Calculated properties

Within MEAM (force field), Ni<sub>2</sub>Al (P-3m1, no. 164) (+1% biaxial strain parallel to (11-20)) (remark: doubtful: this method may have relaxed the cell to another structure than the given one) is found to have a cell volume per atom of 11.7 A^3/atom. CoAl<sub>2</sub> (P-3m1, no. 164) (at 4 GPa) was studied in LDA, where its cell volume per atom equals 12.6 A^3/atom.